DFT results

crystal  space group  case  method  result
Ca2RuIrGaSi  No. 25  applied [010]–[100] shear of +6.75%  WC  density of states within about 0.2 eV of the Fermi level 0.312 states/eV per atom
VPd7  No. 139  -  r2SCAN+rVV10  density of states within about 0.2 eV of the Fermi level 0.910 states/eV per atom
SrZnInAl2  No. 44  in the SrZnInGa2 lattice  HSE06  density of states within about 0.2 eV of the Fermi level 0.209 states/eV per atom
Ta4Pt3  No. 191  -  PBEsol  density of states within about 0.2 eV of the Fermi level 0.562 states/eV per atom; shear modulus (Hill average) 154.6 GPa; Young's modulus (Hill average) 389.3 GPa; elastic constant C11 548.5 GPa; elastic constant C12 157.8 GPa; elastic constant C13 123.2 GPa
Y4C2SbAs  No. 187  -  optB88-vdW  density of states within about 0.2 eV of the Fermi level 0.317 states/eV per atom
Mo2TiSi3  No. 38  -0.75% [010] uniaxial strain  r2SCAN  density of states within about 0.2 eV of the Fermi level 0.136 states/eV per atom; energy relative to the unstrained cell 0.769 meV/atom; uniaxial stress, positive in tension -2.394 GPa
InAl4N3As2  No. 160  -  r2SCAN  density of states within about 0.2 eV of the Fermi level 0.093 states/eV per atom
Sc2CoIn  No. 123  biaxially strained by -1.5% in the (100) plane, cell otherwise fixed  HISS  density of states within about 0.2 eV of the Fermi level 0.324 states/eV per atom; spin polarisation near the Fermi level 5.05 %; largest spin moment on one atom 1.828 μB; energy relative to the unstrained cell 5.046 meV/atom; mean in-plane stress, positive in tension -2.968 GPa